First-principles data

## zincblende ZnSe (space group F-43m), As atom occupying a Se lattice site, charge-state-specific ground-state geometry
r²SCAN results
remark: not checked against measurements
lowest eigenvalue of the elastic dipole tensor in charge state 0 (positive for lattice expansion): -2.9 eV
median of the three elastic dipole tensor eigenvalues for the defect with charge 0 (positive when the crystal tends to expand): 1.6 eV
largest eigenvalue of the defect force-dipole tensor at charge 0 (positive when the defect expands the lattice): 1.6 eV

## HI adsorbed on Mo(110) precovered with 12.5 CO per nm², 1.12 nm² cell
r2SCAN+rVV10//rev-vdW-DF2 results
remark: the same calculation in rev-vdW-DF2 missed its lab check on clean surfaces
adsorption energy E_ads (negative = bound): -0.15 eV

## the reaction HCOOH* → COOH* + H* on Ir(211) precovered with 1.6 (Cp) per nm², 1.82 nm² cell
optB88-vdW//rev-vdW-DF2 results
remark: the same calculation in rev-vdW-DF2 missed its lab check on clean surfaces' barriers
activation energy from the adsorbed reactant: 0.22 eV
activation energy of the reverse reaction from the separately adsorbed products: 1.25 eV

## amorphous Al2O3 with no adsorbates or capping groups, etch step CF3I(g) → CF3 (on 1 O) + I (on 1 Al), with the surface's O-Al and O-Al formed, and O-Al parted (CF3I breaking its C-I bond), 1.11 nm² supercell
r2SCAN+rVV10 results
remark: not checked against measurements; one patch of a glass that a learned potential made
reaction barrier measured from the adsorbed initial state: 1.30 eV
ETS (relative to separated reactants): 0.72 eV
reverse activation barrier: 2.58 eV

## α-cristobalite SiO2(101) with 4.9 NH2 per 100 Å², etch step (*O)3Si(NH2) + HF(g) + HF(g) → (*O)2SiF(NH2) + *OH + HF(g) (HF breaking the Si-O back bond, with a second HF as the proton's relay), 1.63 nm² supercell
rev-vdW-DF2//r2SCAN+rVV10 results
remark: r2SCAN+rVV10 missed its lab check on barriers; a better way to the gas may need less; a higher saddle may lie on the way; the surface is metastable, as it has a lower form
max(E_later − E_earlier) over all pairs of states on the reaction pathway, desorption included: 1.89 eV

## wurtzite GaN, As atom occupying a N lattice site adjacent to a Be atom occupying a Ga lattice site, charge 0, Cs symmetry, local vibrational mode: the 2nd highest of 2, in a phonon gap
RPBE at r2SCAN's lattice results
remark: its lab check passed, but had no case like this
harmonic frequency ω: 405 1/cm

## reactant complex of the gas-phase protolysis TaH3Cp2 + CH3SH → TaH3(CH3S)Cp + CpH, 2S+1 = 1
r2SCAN-D4//ωB97X-D3(BJ) results
remark: not checked against measurements
relative enthalpy at 298 K (vs. separated reactants): -14.6 kJ/mol

## a-InGaZnO (In:Ga:Zn = 4:1:1), O atom (bonded to 2 In and 1 Ga; 2.96 Å from the defect) at interstitial H (charge +1; as a hydroxyl; nearest metals Zn at 2.4 Å, Ga at 2.5 Å, In at 2.6 Å, In at 2.8 Å and In at 2.9 Å)
r²SCAN results
remark: such values missed their lab check; a learned potential made the glass
¹⁷O C_Q: 5.95 MHz
ηQ: 0.38

## GaN (wurtzite), Li content 2.08% and Ti content 4.17% of cation sites, stress-free, one Ga45Ti2LiN48 SQS, most favourable unconstrained ferroelectric reversal path identified in a cell of 48 f.u.
r²SCAN results
remark: not checked against measurements
barrier height for polarization switching: 106.0 meV per formula unit

## aqueous cleavage of the Al-O bond of [AlF2(H2O)3-OH2]⁺ by water, +3 explicit H2O, pure H2O, H2O exchange
ωB97M-V/C-PCM//B3LYP-D4 results
remark: this method missed its lab check; the change with temperature is unreliable; ωB97M-V's barriers on metals are below measured ones
log10 of the per-bond transition state theory rate in s⁻¹ at 80 °C in pure H2O: 6.1

## Al(CH3)3(a) → Al(CH3)2(a) + CH3(a) on Al-terminated Al3Ti(110) with 3.6 adsorbed CH3CH(CH3)O per nm², 1.4 nm² surface supercell
RPBE//rev-vdW-DF2 results
remark: this method puts whole depositions too far uphill; an adsorbed state may be short-lived; the layer rearranges into a higher form than its reference, and a lower one may exist
reaction energy with each species adsorbed separately: 0.67 eV

## rutile SnO2, In atom occupying a Sn lattice site, charge 0, spin 1/2, about Cs symmetry, nucleus: Sn with 6 O at 2.06 to 2.08 Å, 3.69 Å from the atom with the most spin
PBEsol on HSE06 geometries results
spin density integrated over the atom's Voronoi cell: -0.001 electrons

## m-ZrO2, Mn atom occupying a Zr lattice site, charge +1, spin 2, about C1 symmetry, nucleus: O with 1 Mn at 2.05 Å and 3 Zr at 2.16 to 2.48 Å, 2.05 Å from the atom with the most spin
PBEsol on HSE06 geometries results
¹⁷O hyperfine coupling (Axx + Ayy + Azz)/3: 0.13 MHz
¹⁷O anisotropic HFCC A_aniso (A∥ = A_iso + 2A_aniso): 1.67 MHz
¹⁷O nuclear quadrupole coupling e²Qq/h: -2.92 MHz
spin density integrated over the atom's Voronoi cell: 0.025 electrons

## hydroxylated wurtzite ZnO(0001), with 5.6 bridging OH per nm², surface O atom (bonded to H and Zn, and to Zn of the adsorbate; donating an H bond to O; 0.6 Å above the adsorbate-free surface's top heavy atom) beside intact adsorbed ZnEt2, coverage 0.92 per nm²
r2SCAN ΔSCF on r2SCAN+rVV10 geometries results
remark: its lab check passed, but had no case like this; the slab has an unscreened polarization field; at best metastable, as a reacted form is lower; a bond of the surface opens
final-state contribution to the O 1s core-level shift relative to the substrate peak: 0.88 eV

## reaction Co(acac)2* + H* → Co(acac)* + Hacac* on Si-terminated CoSi2(111) precovered with 8.1 H per nm², 1.49 nm² cell, Hacac: acetylacetone (enol), acac: acetylacetonate
harmonic transition-state theory on rev-vdW-DF2 results
remark: this method missed its lab check on clean surfaces' barriers; the layer has a lower arrangement that the search missed; the barrier may be too high, as the path starts above the reactants' lowest state; DFT didn't follow the whole path; may be too fast, as any rise to the separated fragments isn't counted
log10 of the forward rate constant in s⁻¹ at 200 °C, per site at unit coverages: 2.2
log10 of the forward rate constant in s⁻¹ at 300 °C, per site at unit coverages: 4.4
log10 of the forward rate constant in s⁻¹ at 400 °C, per site at unit coverages: 6.0

## reaction Cu(CH3CH(CH2)CH3)* → Cu* + CH3CH(CH2)CH3* on Al/Cu-terminated η2-CuAl(001) (axes b < c < a)
harmonic transition-state theory on rev-vdW-DF2 results
remark: this method missed its lab check on barriers
log10 of the rate constant of the forward reaction in s⁻¹ at 200 °C: 4.9
log10 of the rate constant of the forward reaction in s⁻¹ at 300 °C: 6.2
log10 of the rate constant of the forward reaction in s⁻¹ at 400 °C: 7.1
base-10 logarithm of the per-site reverse rate constant in s⁻¹ at 300 °C and unit coverages: 6.5